{"formula": "Sc2TeS2", "sg": "Immm", "xc": "the study of doping limits (r2SCAN+rVV10, against HSE06's band edges)", "n-type doping limit (E_CBM − EF) [eV]": -0.24, "p-type Fermi-level pinning energy above the valence-band maximum [eV]": 0.40, "lower of the n-type and p-type doping limits [eV]": -0.24}
{"formula": "GeS7Sb4", "sg": "#164", "xc": "the study of doping limits (r2SCAN+rVV10, against HSE06's band edges)", "n-type doping limit (E_CBM − EF) [eV]": 0.652, "p-type Fermi-level pinning energy above the valence-band maximum [eV]": 0.68}
{"formula": "Cu4HfTe4", "sg": "#121", "xc": "the study of doping limits (r2SCAN+rVV10, against HSE06's band edges)", "n-type doping limit (E_CBM − EF) [eV]": 1.12, "p-type Fermi-level pinning energy above the valence-band maximum [eV]": 0.01}
{"formula": "chalcopyrite GeMgP2", "xc": "the study of doping limits (r2SCAN+rVV10, against HSE06's band edges)", "n-type doping limit (E_CBM − EF) [eV]": 0.15, "p-type Fermi-level pinning energy above the valence-band maximum [eV]": 0.38, "larger of the n-type and p-type doping limits [eV]": 0.38}
{"formula": "Lu4O12Zr3", "sg": "#2", "xc": "the study of doping limits (r2SCAN, against HSE06's band edges)", "n-type doping limit (E_CBM − EF) [eV]": 0.96, "p-type Fermi-level pinning energy above the valence-band maximum [eV]": 2.09}
{"formula": "Ba2Ca2OP2", "sg": "#139", "xc": "the study of doping limits (r2SCAN+rVV10, against HSE06's band edges)", "n-type doping limit (E_CBM − EF) [eV]": -1.41, "p-type Fermi-level pinning energy above the valence-band maximum [eV]": -0.41}
{"formula": "Sb4SiTe7", "sg": "#164", "xc": "the study of doping limits (r2SCAN+rVV10, against HSE06's band edges)", "n-type doping limit (E_CBM − EF) [eV]": 0.928, "p-type Fermi-level pinning energy above the valence-band maximum [eV]": 0.58}
{"formula": "KMgSb", "sg": "#129", "xc": "the study of doping limits (r2SCAN+rVV10, against HSE06's band edges)", "n-type doping limit (E_CBM − EF) [eV]": -0.12, "p-type Fermi-level pinning energy above the valence-band maximum [eV]": -0.63, "lower of the n-type and p-type doping limits [eV]": -0.63}